Calculated properties

Dy3Ni7Be2 (space group R-3m); r2SCAN; bulk modulus K: 139 GPa
Ag₂HgCl₅ (space group C2/c, no. 15); r2SCAN+rVV10; bulk modulus K: 19 GPa
CsNdZnTe₃ (space group Cmcm, no. 63); r2SCAN+rVV10; bulk modulus K: 21 GPa
Nd₂Co₂In (space group Cmmm, no. 65); r2SCAN; bulk modulus K: 67 GPa
Hf₂TiCo₂Si₃ (space group Cmcm, no. 63); r2SCAN; bulk modulus K: 173 GPa
ZnAl3 (space group Pm-3m); r2SCAN; bulk modulus K: 89 GPa
Sc₄FeAl₃ (space group Im3̄m, no. 229); r2SCAN; bulk modulus K: 78 GPa
LuMg₂Ir (space group Cmcm, no. 63); r2SCAN; bulk modulus K: 81 GPa
wolframite-type GaTaO4 (space group P2/c); r2SCAN; bulk modulus K: 224 GPa
Li2CuW2O8 (space group P-1); r2SCAN+U; bulk modulus K: 93 GPa
BaY₂S₄ (space group Pnma, no. 62); r2SCAN; bulk modulus K: 64 GPa
Cu₃In₂GaSe₆ (space group C2, no. 5); r2SCAN+rVV10; bulk modulus K: 67 GPa
InTeCl (space group P2₁/c, no. 14); r2SCAN+rVV10; bulk modulus K: 18 GPa
Ca₇SiN₆ (space group Pbcn, no. 60); r2SCAN; bulk modulus K: 87 GPa
Sr₂LaFe₂O₇ (space group Cmme, no. 67); r2SCAN; bulk modulus K: 149 GPa
Y₃GaS₆ (space group Cmc2₁, no. 36); r2SCAN; bulk modulus K: 69 GPa